Hf4S2Se5Te (space group P3m1) by r2SCAN+D3(BJ) → average volume per atom 25.1 A^3/atom
Sc3Zr2TiCo6 (space group Cmmm) by PET-OMat-S (machine-learned potential) → average volume per atom 15.4 A^3/atom
CsKRb2Te2 (space group P-3m1) by PBEsol+D3(BJ) → average volume per atom 37.9 A^3/atom
YScZr (space group I4mm) by SevenNet-l3i5 (machine-learned potential) → average volume per atom 26.4 A^3/atom